When CaY2GeC [P4/mmm] is calculated with DFT (r2SCAN), the wavelength of the reflectance dip is 460 nm and the R at the reflectance dip is 39 %.

We ran DFT (r2SCAN) on NbMnFeGe [F-43m] and found that its wavelength of the reflectance dip is 500 nm and its R at the reflectance dip is 46 %.

When Ti5TaRh4 [P4/mmm] is calculated with DFT (r2SCAN), the wavelength of the reflectance dip is 480 nm and the R at the reflectance dip is 45 %.

We ran DFT (r2SCAN) on MgZrAu2Zn2 [P-3m1] and found that its wavelength of the reflectance dip is 560 nm and its R at the reflectance dip is 45 %.